Computed values

At the DFT-r2SCAN level, the Σ3 (55-1)/(117)[1-10] asymmetric tilt grain boundary in rock-salt TiN (remark: a lower structure may exist) shows a minimum N-N internuclear distance of 2.57 angstrom, a closest N-Ti approach of 1.99 angstrom and a minimum Ti-Ti internuclear distance of 2.77 angstrom. According to ωB97X-D3(BJ), the gas-phase protolysis Al(CH3)3 + HI → Al(CH3)2I + CH4 has a distance between the newly bonded Al and I atoms in the first product of 2.47 angstrom, a first-product Mayer bond order for the newly created Al–I bond of 1.13, a Hirshfeld charge of Al in the first product of 0.53 e, a new H–C bond length in the second product of 1.10 angstrom and a Mayer bond order between the newly bonded H and C atoms in the second product of 1.00. According to r2SCAN-D4//ωB97X-D3(BJ), the gas-phase ion-pair formation e⁻ + GaMe2(NCO) → GaMe(NCO)⁺ + CH3⁻ + e⁻ (remark: not checked against measurements) has a thermodynamic threshold (T = 0 K) of 10.13 eV. At the ωB97M-V/SMD//B3LYP-D4 level, the aqueous oxidation of the Ge-H bond of Ge(SiH3)3-H (a cluster model of SiGe) by peracetic acid (3 further explicit waters, etchant at 1 mol/L, one-step oxidation) (remark: this method missed its lab check; B3LYP-D4 and ωB97M-V disagree, so the saddle may be misplaced; probably too high, as this functional overestimates saddles with a long O-O bond; ωB97M-V's barriers for Ge and SiGe are far above those from measured etch rates) shows a Gibbs free energy barrier at 25 °C (largest rise from the reactants or any preceding minimum) of 127.0 kJ mol⁻¹, a log10 k (Eyring, per bond, k in s⁻¹, 25 °C, 1 M etchant) of -9.5 and a log10 k_Eyring (second order, per bond, k in L mol⁻¹ s⁻¹, dilute limit, 25 °C) of -9.5. At the r2SCAN+rVV10 level, HCOOH/a-SiO2 with 4.1 surface Si-CH3 groups per nm² (non-dissociative adsorption, θ = 0.69 nm⁻²) (remark: one small patch, and a learned potential made the glass; at best metastable, as a reacted form is lower in r2SCAN+rVV10) shows a shortest hydrogen-to-acceptor distance, O-H···O, with the H from the adsorbate of 2.01 angstrom, a largest C-O bond length change, adsorbed minus free molecule of -0.011 angstrom, a largest O-H bond length change, adsorbed minus free molecule of 0.008 angstrom and a largest C-H bond length change, adsorbed minus free molecule of 0.002 angstrom. According to optB86b-vdW on r2SCAN geometries, substitutional nickel on the carbon site (NiC) in titanium carbide in Fm-3m (remark: not checked against measurements) has a heat of solution of nickel (references: bulk Ni, diamond-phase carbon) of 3.42 eV. According to HSE06 on r2SCAN geometries, an H atom (neighbours Ga at 1.53 Å (which has 3 O); nearest O at 2.58 and 2.63 Å) at an O vacancy holding one H (charge +1; as H on metal; the missing O was bonded to 1 In and 3 Zn; nearest metals Zn at 1.9 Å, Zn at 2.3 Å, In at 2.6 Å, Zn at 2.9 Å and Ga at 3.2 Å) in non-crystalline InGaZnO4 formed by cooling at 270 kelvin per picosecond (remark: such values missed their lab check, which had only other elements; a learned potential made the glass; includes a lasting rearrangement of the glass) has a ²H NMR quadrupolar coupling parameter C_Q of 0.090 MHz and a η (EFG) of 0.01. At the ωB97M-V//ωB97X-D3(BJ) level, the gas-phase ion-pair formation e⁻ + Nb(NtBu)F3 → Nb(NtBu)F2⁺ + F⁻ + e⁻ (remark: not checked against measurements) shows a thermodynamic threshold (T = 0 K) of 10.48 eV. At the rev-vdW-DF2//r2SCAN+rVV10 level, the reaction OH* + AcOH → OAc* + H2O (AcOH = acetic acid) on amorphous Al2O3 with 7.2 OH per nm² (1.11 nm² cell) (remark: r2SCAN+rVV10 missed its lab check on barriers; one patch of a glass that a learned potential made; the slab has a lower form) shows an apparent activation energy relative to the separated reactants of -0.79 eV. At the DFT-r2SCAN level, a Zn atom (neighbours O at 1.94, 1.97, 2.15 and 2.43 Å; H at 1.66 Å; nearest metal Zn at 2.97 Å; 1.66 Å from the defect) at an O vacancy holding one H (charge -1; as H on metal; the missing O was bonded to 1 In, 1 Ga and 1 Zn; nearest metals In at 2.0 Å, Zn at 2.1 Å, Ga at 2.6 Å, Ga at 3.2 Å and Zn at 3.5 Å) in a-InGaZnO (In:Ga:Zn = 1:2:1) (remark: such values missed their lab check; a learned potential made the glass; metals trap two of the electrons, and in HSE06 such forms are almost never as stable as charge +1; includes a lasting rearrangement of the glass) shows a ⁶⁷Zn C_Q of 17.3 MHz and a η (EFG) of 0.75. According to PBEsol + Boltzmann transport with a constant mean free path, K4P3 in Cmcm (r2SCAN structure, axes a < b < c) (remark: the same calculation in r2SCAN missed its lab check; without dispersion, so weakly bound layers or chains may lie too far apart; a component's sign depends on the scattering that is assumed; so anisotropic that a polycrystal's value can lie far from the mean; numerically unsure, as it hardly conducts in one direction) has an ordinary low-field Hall coefficient RH for B ∥ a at 295 K (negative for electrons) of 116 ×10⁻¹⁰ m³/C, an ordinary RH (B ∥ b, B → 0, 295 K) of -1.46 ×10⁻¹⁰ m³/C, an ordinary Hall resistivity per unit field ρH/B at 295 K for weak B along c (negative for electron-like conduction) of -5.15 ×10⁻¹⁰ m³/C and an ordinary RH at 295 K (low-field limit, directional average, negative if electron-like) of 36.6 ×10⁻¹⁰ m³/C. At the rev-vdW-DF2 level, the (102) surface of MoSi2 in I4/mmm (outer planes as cut: Si/Mo/Si/Si at depths of 0.0/0.4/0.9/1.2 Å, axes: 3.2 × 3.2 × 7.9 Å) (remark: not checked against measurements) shows a γ_surf of 2.5 J m⁻². At the DD-PBE0 level, N_O in amorphous In-Ga-Zn-O (In:Ga:Zn = 2:2:1) (O site, original bond lengths 1.93 Å (Ga), 2.09 Å (In), 2.15 Å (Zn), 2.15 Å (In)) (remark: a learned potential made the glass; not checked against measurements, and a related check on crystals missed; a single hole may be bound too weakly; one site in one model) shows a correlation energy U of 0.10 eV. According to ωB97X-D3(BJ), gaseous ReMe3⁻ (quartet, anion of: trimethylrhenium) has a length of the shortest bond between central Re and ligand C of 2.119 angstrom, a max. central atom-ligand distance d(Re-C) of 2.186 angstrom, a minimum C-Re-C angle of 83 degrees and a ∠(C–Re–C)_max of 141 degrees. At the ωB97M-V//ωB97X-D3(BJ) level, SiCl3⁺ formation by elimination of neutral SiCl2 from gas-phase Si(SiCl3)Cl2⁺ (remark: not checked against measurements) shows an energy change on dissociation at 0 K of 1.72 eV. According to DFT (LDA), monoclinic (P21/c) Hf0.5Zr0.5O2 with Al on 6.25% and Sc on 6.25% of cation sites and compensating vacancies on 3.12% of O sites (fully relaxed, single Hf14Zr14Al2Sc2O62 SQS) has a mean static dielectric constant at fixed strain of 18.1, a lowest principal static dielectric constant at constant strain of 15.3, an intermediate principal static dielectric constant at constant strain of 18.5 and a highest principal static relative permittivity at constant strain of 20.5. At the r2SCAN + defect scattering theory level, substitutional manganese on the aluminum site (MnAl) in scandium trialuminide in Pm-3m (remark: not checked against measurements; the functionals differ widely) shows a dilute-limit defect resistivity per at.% of 10.4 μΩ cm per at.%. According to rev-vdW-DF2, CH3C(C)CH2(a) → CH2CC(a) + CH3(a) at the Al-terminated RuAl(100) surface (remark: this method missed its lab check; a stray imaginary mode, so a lower structure may lie near) has a forward activation barrier from the adsorbed reactant of 1.39 eV. According to r2SCAN+rVV10, Br-exchanged Si(110):H (one H per top Si atom) with 4.8 H per nm² converted to Br (1.25 nm² surface cell) has a mean net atomic charge (Bader) of added Br with 1 Si neighbors of -0.67 e and a mean Br-Si bond distance for added Br coordinated to 1 Si of 2.247 angstrom. At the ωB97X-D3(BJ) level, the reactant-side complex (gas-phase ligand exchange, Rh(CH2CHCH2)3 + AlH3 → RhH(CH2CHCH2)2 + AlH2(CH2CHCH2)) (2S+1 = 1) shows a d(Al–C) for the bond formed by the reaction of 2.88 angstrom and a Mayer bond order of the new Al–C bond made by the reaction of 0.06. According to PBE0-D3(BJ)//ωB97X-D3(BJ), the gas-phase dissociation InMe2(tBu) → InMe2 + tBu (remark: not checked against measurements) has a BDE at 0 K of 2.01 eV. At the B2GP-PLYP-D3(BJ)//ωB97X-D3(BJ) level, the gas-phase dissociation ZnEt(OiPr) → Zn(OiPr) + C2H5 (remark: not checked against measurements) shows a BDE at 0 K of 2.89 eV. According to rev-vdW-DF2//r2SCAN+rVV10, SiMe4 adsorbed on a free sheet of graphene (non-dissociative adsorption, θ = 0.77 nm⁻²) (remark: not checked against measurements) has an adsorption energy (negative if bound) of -0.33 eV. At the harmonic transition-state theory on optB88-vdW//rev-vdW-DF2 level, the reaction AlF* → Al* + F* on the Al/Rh-terminated RhAl(110) surface (remark: the same calculation in rev-vdW-DF2 missed its lab check on barriers) shows a log10 of the forward rate constant in s⁻¹ at 200 °C of -3.3, a log10 of the forward rate constant in s⁻¹ at 300 °C of -0.5, a log10 of the forward rate constant in s⁻¹ at 400 °C of 1.4, a log10 of the reverse reaction rate per site in s⁻¹ at unit coverages and 300 °C of 11.1 and a log10 of the reactive uptake coefficient per gas-surface collision at T = 300 °C of 0.0.